Formula & Space group & Case & Method & Result \\
\hline
trigonal Ta$_2$Li$_2$Se$_3$S & P3m1 & - & MS-B86bl & directionally averaged hole effective mass (harmonic mean) 0.694 m_e \\
Na3LuCl6 & R-3 & - & r2SCAN & incompressibility 24 GPa \\
triclinic C$_8$H$_{10}$N$_2$O$_6$ & P1 & P = 4.5 GPa & evGW0@r2SCAN & theoretical E$_g$^dir 5.383 eV \\
orthorhombic CdAu$_2$GeSe$_4$ & Amm2 & - & r2SCAN & theoretical electronic band gap 0.00 eV \\